DFT results

crystal	symmetry	system	method	result
Nb2TiSrN5	Cmcm	-	r²SCAN+rVV10	crystallographic density D_x 6.12 g/cm³; energy above the lowest-energy combination of other phases -5 meV atom⁻¹; cohesive energy 6.36 eV per atom; Fermi-level density of states 0.25 per eV per atom
Cr3TiB8	R3m	nonmagnetic calculation	DFT-r2SCAN	crystallographic density D_x 5.11 g/cm³; cohesive energy 5.88 eV per atom; Fermi-level density of states 0.365 per eV per atom
β-Cu3Sb	-	-	r²SCAN+rVV10	crystallographic density D_x 8.97 g/cm³; cohesive energy 3.59 eV per atom; Fermi-level density of states 0.254 per eV per atom
MoLu2N4	Fd-3m	nonmagnetic calculation	DFT-r2SCAN	crystallographic density D_x 8.93 g/cm³; cohesive energy 6.04 eV per atom
YSi5	P-1	-	DFT-r2SCAN	crystallographic density D_x 3.08 g/cm³; energy above the lowest-energy combination of other phases 48 meV atom⁻¹; cohesive energy 4.85 eV per atom; Fermi-level density of states 0.18 per eV per atom
Fe22Mg7O40	Cm	-	r²SCAN+U	crystallographic density D_x 4.49 g/cm³; energy above the lowest-energy combination of other phases 60 meV atom⁻¹
Fe3YSi2	P6/mmm	-	DFT-r2SCAN	crystallographic density D_x 6.03 g/cm³; energy above the lowest-energy combination of other phases 35 meV atom⁻¹; cohesive energy 5.03 eV per atom; Fermi-level density of states 0.20 per eV per atom
PdVGe	Pnma	-	DFT-r2SCAN	crystallographic density D_x 8.40 g/cm³; cohesive energy 4.64 eV per atom; Fermi-level density of states 0.165 per eV per atom
Pd2FeSe2	Ibam	-	DFT-PBEsol	crystallographic density D_x 9.24 g/cm³; energy above the lowest-energy combination of other phases -17 meV atom⁻¹; Fermi-level density of states 0.31 per eV per atom
Ta2ZrGe3	P-6m2	-	DFT-r2SCAN	crystallographic density D_x 9.99 g/cm³; energy above the lowest-energy combination of other phases 357 meV atom⁻¹; cohesive energy 5.75 eV per atom; Fermi-level density of states 0.59 per eV per atom
BaW2O7	P21/c	-	DFT-r2SCAN	crystallographic density D_x 6.97 g/cm³; energy above the lowest-energy combination of other phases 49 meV atom⁻¹; cohesive energy 6.39 eV per atom
ZnLu2O4	P63/mmc	-	DFT-r2SCAN	crystallographic density D_x 8.55 g/cm³; energy above the lowest-energy combination of other phases 247 meV atom⁻¹; cohesive energy 6.05 eV per atom
Co2CrOsO6	R-3	-	r²SCAN+U	crystallographic density D_x 7.32 g/cm³; energy above the lowest-energy combination of other phases 70 meV atom⁻¹
Cu2Ni3W	C2/m	-	DFT-r2SCAN	crystallographic density D_x 11.65 g/cm³; energy above the lowest-energy combination of other phases 14 meV atom⁻¹; cohesive energy 4.98 eV per atom; Fermi-level density of states 0.40 per eV per atom
PtSi3	P4/mbm	-	DFT-r2SCAN	crystallographic density D_x 7.49 g/cm³; energy above the lowest-energy combination of other phases 195 meV atom⁻¹; cohesive energy 5.07 eV per atom; Fermi-level density of states 0.18 per eV per atom
SnVAs2	C2/m	-	r²SCAN+rVV10	crystallographic density D_x 6.98 g/cm³; energy above the lowest-energy combination of other phases 81 meV atom⁻¹; cohesive energy 3.93 eV per atom; Fermi-level density of states 0.25 per eV per atom